First-principles data

Task: estimate the HSE06 result for the (010) surface of CaLa2Ni4Ga2 (space group C2/m) (4.1 Å film) (remark: doubtful: it includes the strain energy of another functional's geometry).
Answer: surface energy 1.09 J/m²

Q: What does r²SCAN give for MnPt14Pd (space group P4/mmm)?
A: The density of states within about 0.4 eV of the Fermi level is 1.252 states/eV per atom, the spin polarisation near the Fermi level is 2.46 % and the largest spin moment on one atom is 4.169 μB.

Task: estimate the PBEsol result for the (100) surface of Hg2Zn3S4Se (space group I-4m2) (5.9 Å film).
Answer: calculated smallest direct gap 1.328 eV

Q: What does LDA give for a neutral S vacancy (site 5 of 6) in Cd2Zn5S6Se (space group R3m) (42-atom cell, from the pure elements) (remark: doubtful: it includes the strain energy of another functional's geometry)?
A: The formation energy is 3.84 eV.